DFT results

[r²SCAN+rVV10] MgCdZn2Te4 (space group I-4), (001) slab: surface energy σ = 0.51 J m⁻²
[r2SCAN] Bi4CdO8 (space group P-1), (10-1) slab: surface energy σ = 0.14 J m⁻²
[r²SCAN+rVV10] LaGaSn (space group P3m1), (11-20) slab: surface energy σ = 1.13 J m⁻²
[r2SCAN] WMo3 (space group Fm-3m), (311) surface: surface energy σ = 3.48 J m⁻²